DFT results

Formula  Symmetry  Case  Functional  Calculated band gap E_g [eV]
NbMo3N4  P-6m2  (10-10) biaxial strain, ε = +2%  r2SCAN meta-GGA  0.00